Calculated properties

formula; symmetry; system; theory; remark; result
Ca2AsH; P4/nmm, tetragonal; (100) surface, film 4.4 angstroms in thickness; G0W0+BSE; -; "binding energy Eb of the lowest-energy direct exciton 1.220 eV; lowest bright exciton energy 2.913 eV"
ScZr4Ni5Sn5; R3m; neutral Sn vacancy (site 3 of 5), 45-atom cell; r2SCAN meta-GGA; doubtful: the average over energy may be far from the value at the Fermi level itself, and can even change the other way; average DOS within approximately ±0.4 eV of the Fermi level 0.399 states/eV per atom
Co11Pd3; P3m1; Zn substituting for Co (site 9 of 11), 9.09% Zn; r2SCAN meta-GGA; -; "average DOS within approximately ±0.4 eV of the Fermi level 0.715 states/eV per atom; spin polarization around the Fermi energy -59.86 %; net spin magnetisation per cell 19.03 Bohr magnetons; largest atomic spin magnetic moment 1.946 Bohr magnetons"
Pd3Te2Se2; Cm, monoclinic; -; r2SCAN+rVV10+SOC; -; average DOS within approximately ±0.4 eV of the Fermi level 0.412 states/eV per atom
Ta5WAs6; Amm2, orthorhombic; -; r2SCAN meta-GGA; -; "density 12.68 g/cc; average nearest-neighbor distance ⟨dNN⟩ 2.593 angstrom; a 12.49 angstrom; unit-cell parameter b 3.451 angstrom; lattice parameter c 9.348 angstrom; average distance d_avg from W to the 5 nearest atoms 2.602 angstrom"
Cu3AgAl3; P1; -; PET-MAD-S 1.6 (machine-learned potential); -; "polycrystalline shear wave velocity 2.075 km s⁻¹; elastic-constant Debye temperature TD 290.6 K"
VPd12Ag3; P4/mmm; neutral Ag vacancy (site 2 of 2), 32-atom cell, from the pure elements; DFT-LDA; doubtful: it includes the strain energy of another functional's geometry; energy of formation 1.99 eV
Sc2Pd3Al; P-3m1, trigonal; -; GGA-PBEsol; -; heat of formation -0.92 eV atom⁻¹
Nb3Zn; Pm-3n, cubic; gallium at the zinc position, substituted fraction x = 1/8; r2SCAN+SOC; -; average DOS within approximately ±0.4 eV of the Fermi level 1.186 states/eV per atom
Pd3Ni7; C2/m, monoclinic; (110) surface, film 10.4 angstroms in thickness; r2SCAN meta-GGA; -; workfunction 4.55 eV
Be4Si3CN8; C2; -; GGA-PBEsol; -; calculated VBM–CBM gap 3.40 eV
Ba2Se3; P-1, triclinic; (010) surface, film 14.7 angstroms in thickness; optB88-vdW; doubtful: it includes the strain energy of another functional's geometry; specific surface energy 0.58 J m-2
Mg2CuAl; -; (0001)-oriented film, film thickness ~13 Å, plane indexed on the ordered lattice, Ca replacing the outermost Mg atoms; HISS; -; calculated VBM–CBM gap 0.00 eV
Sr5Ca3Ni2S12; R32, rhombohedral; -; r2SCAN meta-GGA; -; mean atomic volume 22.9 Å^3/atom
TiAu2; I4/mmm, tetragonal; -; GGA-PBEsol; -; "net spin magnetisation per cell 2.569 Bohr magnetons; largest atomic spin magnetic moment 0.240 Bohr magnetons"
WRh3; Pmmn, orthorhombic; -; HLE17; -; average DOS within approximately ±0.2 eV of the Fermi level 0.901 states/eV per atom
Sn4As3S; Cmmm; -; HSE06 hybrid DFT; -; average DOS within approximately ±0.4 eV of the Fermi level 0.361 states/eV per atom
SrCrMn2F8; Cmmm; -; PBEsol+DMFT; not the ground state; "largest screened d-shell local moment in the paramagnetic phase 4.923 Bohr magnetons; largest equal-time local magnetic moment of any d shell 4.931 Bohr magnetons"
NiCuSn6; R-3; (10-10) surface, 8.9 Å film; GGA-PBEsol; doubtful: the cells may differ in a second way, such as a distortion that only some of them made, so their differences needn't come from the stated change; specific surface energy 0.56 J m-2
NbRuCu; I4mm, tetragonal; (110) surface, film 11.4 angstroms in thickness; r2SCAN+D3(BJ)-ATM; -; average DOS within approximately ±0.2 eV of the Fermi level 0.587 states/eV per atom
KNa2ScI6; R3; neutral Na vacancy (site 1 of 2), 30-atom cell; DFT-LDA; -; "net spin magnetisation per cell 0.960 Bohr magnetons; largest atomic spin magnetic moment 0.191 Bohr magnetons"
CdHg2Te3; F222, orthorhombic; -; OFR2; doubtful: it includes the strain energy of another functional's geometry; heat of formation -0.07 eV atom⁻¹
ScAsS3; Pnma, orthorhombic; tin at the arsenic position, substituted fraction x = 1/8; DFT-LDA; doubtful: it includes the strain energy of another functional's geometry; substitutional energy -0.31 eV
AgInGeO4; I-4, tetragonal; -; r2SCAN meta-GGA; doubtful; directionally averaged hole effective mass (harmonic mean) 3.473 m_e